According to r2SCAN, recoil-free γ-ray resonance absorption by iridium-193 in orthorhombic V₃Ir₅ [Cmmm, No. 65] has a mean IS (vs. metallic Ir) of 0.93 mm/s.
According to r2SCAN, the 193Ir Mössbauer spectrum of La8RuIr5 [I-4] has a mean IS (vs. metallic Ir) of 2.92 mm/s.
According to r2SCAN, recoil-free γ-ray resonance absorption by iridium-193 in orthorhombic Ta₂Rh₃Ir₃ [Pmmm, No. 47] has a mean IS (vs. metallic Ir) of 0.75 mm/s.
At the r2SCAN level, recoil-free γ-ray resonance absorption by iridium-193 in orthorhombic Ti₆CoIr₅ [Cmmm, No. 65] shows a mean IS (vs. metallic Ir) of 1.54 mm/s.
According to r2SCAN, the 193Ir Mössbauer spectrum of ScIr5Ga4 [P4/mmm] has a mean IS (vs. metallic Ir) of -0.70 mm/s.
At the r2SCAN level, the 193Ir Mössbauer spectrum of ScZr2Ir3 [P-3m1] shows a mean IS (vs. metallic Ir) of 1.45 mm/s.
At the r2SCAN level, recoil-free γ-ray resonance absorption by iridium-193 in monoclinic VRh₂Ir₈ [C2/m, No. 12] shows a mean IS (vs. metallic Ir) of 0.44 mm/s.
According to r2SCAN, recoil-free γ-ray resonance absorption by iridium-193 in orthorhombic Y₂Ir₃Al₅ [Cmc2₁, No. 36] has a mean IS (vs. metallic Ir) of 1.38 mm/s.
According to r2SCAN, the 193Ir Mössbauer spectrum of Ba4SrIr3O12 [C2/m] has a mean IS (vs. metallic Ir) of -0.22 mm/s.
According to r2SCAN, recoil-free γ-ray resonance absorption by iridium-193 in tetragonal V₄FeIr₅ [P4/mmm, No. 123] has a mean IS (vs. metallic Ir) of 1.15 mm/s.
According to r2SCAN, the 193Ir Mössbauer spectrum of Fe3RhIr12 [P4/mmm] has a mean IS (vs. metallic Ir) of 0.34 mm/s.
According to r2SCAN, recoil-free γ-ray resonance absorption by iridium-193 in tetragonal ZrIr₂Si₂ [P4/nmm, No. 129] has a mean IS (vs. metallic Ir) of 0.68 mm/s.
At the r2SCAN level, recoil-free γ-ray resonance absorption by iridium-193 in tetragonal Mg₂FeIr₅Si₂ [P4/mbm, No. 127] shows a mean IS (vs. metallic Ir) of -0.23 mm/s.
According to r2SCAN, the 193Ir Mössbauer spectrum of Ta3Ir4Al [P4/mmm] has a mean IS (vs. metallic Ir) of 0.66 mm/s.
According to r2SCAN, recoil-free γ-ray resonance absorption by iridium-193 in monoclinic ZrTiIr₂Bi₂ [Pm, No. 6] has a mean IS (vs. metallic Ir) of 0.33 mm/s.
According to r2SCAN, recoil-free γ-ray resonance absorption by iridium-193 in monoclinic Zr₂CoIrBi₂ [Pm, No. 6] has a mean IS (vs. metallic Ir) of 0.38 mm/s.
According to r2SCAN, recoil-free γ-ray resonance absorption by iridium-193 in orthorhombic Mo₂Ir₅Pd [Amm2, No. 38] has a mean IS (vs. metallic Ir) of 0.53 mm/s.
According to r2SCAN, recoil-free γ-ray resonance absorption by iridium-193 in cubic PtIr₅S₈ [F4̄3m, No. 216] has a mean IS (vs. metallic Ir) of -0.49 mm/s.
At the r2SCAN level, recoil-free γ-ray resonance absorption by iridium-193 in tetragonal La₂Ir₅P₂ [P4/mmm, No. 123] shows a mean IS (vs. metallic Ir) of -0.17 mm/s.
At the r2SCAN level, the 193Ir Mössbauer spectrum of Sc3IrO6 [R-3] shows a mean IS (vs. metallic Ir) of -2.06 mm/s.
According to r2SCAN, recoil-free γ-ray resonance absorption by iridium-193 in tetragonal Sc₂Ir₅ZnSi₂ [P4/mbm, No. 127] has a mean IS (vs. metallic Ir) of -0.11 mm/s.
At the r2SCAN level, recoil-free γ-ray resonance absorption by iridium-193 in tetragonal Zr₂NiIr₃Si₄ [P4̄m2, No. 115] shows a mean IS (vs. metallic Ir) of 0.96 mm/s.
According to r2SCAN, recoil-free γ-ray resonance absorption by iridium-193 in tetragonal ReMnIr₆ [P4/mmm, No. 123] has a mean IS (vs. metallic Ir) of 0.37 mm/s.
At the r2SCAN level, recoil-free γ-ray resonance absorption by iridium-193 in monoclinic Ba₂Ti₃Ir₄O₁₈ [P2₁/c, No. 14] shows a mean IS (vs. metallic Ir) of -0.09 mm/s.